DFT results

We ran PBEsol on B2 CoGa in Pm-3m and found that its density of states within about 0.2 eV of the Fermi level is 0.646 states/eV per atom and its mean Fermi velocity is 2.655 10⁵ m/s.

When substitutional Br on the Se site in a sheet of In₂SeS (substitution level 1/9) is calculated with WC (remark: doubtful), the work function is 4.20 eV.

We ran PET-OMat-S (machine-learned potential) on the (11-20) GaAlNP surface in P3m1, no. 156 (film 3.5 angstroms in thickness) and found that its surface energy is 0.31 J/m².

When the (11-20) Fe₂VN₃ surface in P3m1, no. 156 (film 6.0 angstroms in thickness) is calculated with PBEsol, the mean distance to the nearest neighbour is 1.777 Å, the distance between the film's outermost nuclei is 4.735 Å and the shortest distance between two atoms is 1.718 Å.

When a neutral Ni vacancy in NiB in Cmcm (24-atom cell, B-rich) is calculated with PET-OMAD-S (machine-learned potential), the formation energy is 1.40 eV.

We ran PET-OMAD-S (machine-learned potential) on CsBSe₃ in P2₁/c, no. 14 and found that its formation energy is -0.58 eV per atom.

We ran PBE on the (100) TiPtSi₂ surface in Pmn2₁, no. 31 (film 8.1 angstroms in thickness) and found that its work function is 4.39 eV.

We ran PET-MAD-S 1.6+D3(BJ) (machine-learned potential) on BiSbS₂Te in P2/m, no. 10 and found that its shear modulus (Hill average) is 18.31 GPa, its Young's modulus (Hill average) is 47.11 GPa, its highest zone-centre vibration of the computed cell is 261.5 cm⁻¹ and its Poisson's ratio (Hill average) is 0.286.